First-principles data

hexagonal In3Rh2Sc3 (No. 189) by r²SCAN → states at the Fermi level per eV per atom of its element (Sc 3d) 0.60, states at the Fermi level per eV per atom of its element (Rh 4d) 0.39, states at the Fermi level per eV per atom of its element (In 5s) 0.031, states at the Fermi level per eV per atom of its element (In 5p) 0.47
CaLaY2Se4 (P2/m) by r²SCAN+rVV10 → states at the Fermi level per eV per atom of its element (Ca 3d) 0.25, states at the Fermi level per eV per atom of its element (La 5d) 0.78, states at the Fermi level per eV per atom of its element (La 4f) 0.22, states at the Fermi level per eV per atom of its element (Y 4d) 0.85, states at the Fermi level per eV per atom of its element (Se 4p) 0.063
orthorhombic RhSr4 (No. 65) by r²SCAN+rVV10 → states at the Fermi level per eV per atom of its element (Sr 4d) 0.57, states at the Fermi level per eV per atom of its element (Rh 4d) 0.13
orthorhombic CrN3Sr (No. 63) by r²SCAN → states at the Fermi level per eV per atom of its element (Sr 4d) 0.028, states at the Fermi level per eV per atom of its element (Cr 3d) 0.14, states at the Fermi level per eV per atom of its element (N 2p) 0.074